{"compound": "AgCu2", "space_group": "Fd-3m", "system": "neutral copper vacancy (V(Cu)), 24-atom host supercell, Ag-rich regime", "method": "SCAN", "remark": "doubtful: it includes the strain energy of another functional's geometry", "ΔE_f [eV]": 1.08}
{"compound": "V4MnAl", "space_group": "P4/mmm", "method": "r2SCAN", "atomic volume [Å³ per atom]": 13.0}
{"compound": "YHfCoAs2", "space_group": "P63mc", "system": "neutral As vacancy (3-fold site), 30-atom cell, from the pure elements", "method": "vdW-DF2", "ΔE_f [eV]": 3.54}
{"compound": "RuCoCu", "system": "(10-10) film, about 9 Å thick, with Ni for the outermost Cu", "method": "PBEsol", "D(E) averaged from about 0.2 eV below to about 0.2 eV above E_F [states/eV per atom]": 1.339, "spin polarisation of the electronic states near the Fermi level [%]": -2.43, "max. atomic spin moment m_s [μ_B]": 1.708}
{"compound": "AuAsSe", "space_group": "Pca2_1", "method": "HSE06+D3", "atomic volume [Å³ per atom]": 23.2}
{"compound": "VCrFeSi (110)", "space_group": "F-43m", "system": "6.0 Å thin film", "method": "PBEsol+DMFT", "largest screened d-shell local moment in the paramagnetic phase [μ_B]": 2.557, "max. instantaneous d moment [μ_B]": 3.073}
{"compound": "SrCa2Ir", "space_group": "Cmcm", "method": "PET-MAD-S 1.6 (machine-learned potential)", "remark": "without LO-TO splitting", "highest-frequency Γ mode without LO–TO splitting [cm⁻¹]": 216}
{"compound": "Cs2AgAuTe2", "space_group": "P-6m2", "system": "barium on the cesium site (Ba(Cs)), 1 out of 8", "method": "MACE-MPA-0 (machine-learned potential)", "ΔE_sub [eV]": -0.88}